Calculated properties

r2SCAN+rVV10 predicts that Al6O8(O2) (C2/m, no. 12) has a calculated E_g^dir of 5.52 eV.
HSE gives SbO(AsO4) (C2/c, no. 15) a calculated E_g^dir of 4.00 eV.
HSEsol predicts that Rb2AgNbS4 (Fddd, no. 70) has a calculated E_g^dir of 3.17 eV, a calculated E_gap with SO coupling of 3.12 eV, a theoretical density of 3.56 g cm⁻³ and an energy above the lowest-energy combination of other phases of -8 meV per atom.
HSE06+D3 gives FeBr2 (Pnnm, no. 58) a calculated E_g^dir of 3.68 eV and a theoretical density of 5.02 g cm⁻³. Experiment gives FeBr2 (C6, P-3m1) a density of 4.636 g/cm³.